## 6H-RuBaO$_3$
DFT (r2SCAN) results
nearest-neighbour bond length d(Ru–O): 1.99 Å
nearest-neighbour bond length d(Ba–O): 2.88 Å

## tetragonal Al$_2$CaTe$_4$ (P4/nbm, tetragonal), Al$_{i}$ defect, growth conditions most conducive to defect formation
r2SCAN+rVV10 with HSE06 band edges results
remark: further charges may be stable
midgap formation energy: 1.42 eV